formula; symmetry; case; theory; remark; result
Ta2O5; Cmmm; neutral O vacancy defect (Vac(O)) (site 3 of 3), Ta-rich case, periodic cell with 28 atoms; DFT (PBE); -; formation energy 2.31 eV
NbSnS3Se; P3m1; Cl substituting for S (site 1 of 3), 16.7% Cl; PBE+D3(BJ); -; electronic DOS in a window of about ±0.4 eV centered on the Fermi energy 0.384 states/eV per atom
ZnPb; Pm-3m; (1 1 0) surface plane, film 10.4 angstroms in thickness; MACE-MPA-0 (machine-learned potential); -; surface energy γ 0.30 J m⁻²
ScAg2; I4/mmm; (1 1 0) surface plane, film 12.6 angstroms in thickness; DFT (PBE); -; "mean distance to the closest neighbouring atom 2.901 Å; slab thickness d between the centres of the outermost atoms 10.09 Å; shortest interatomic distance d_min 2.874 Å"
BaSrMn2O6; P6_3/mmc; -; DFT (PBE); "not the ground state; doubtful: the cell and its end members may not have kept one structure"; alloy formation enthalpy from the P63/mmc parent compounds SrMnO3 and BaMnO3 21.84 meV atom⁻¹
Ta3CrTe4Se4; -; two-dimensional crystal; hybrid DFT (HSE06); not the ground state; largest single-site spin moment (m_max) 2.807 Bohr magnetons
HfS2; -; two-dimensional crystal; DFT (PBE); -; electron affinity χ 5.09 eV
ordered Cd0.75Hg0.25Te; Cm; -; DFT (PBEsol); -; formation energy -0.30 eV per atom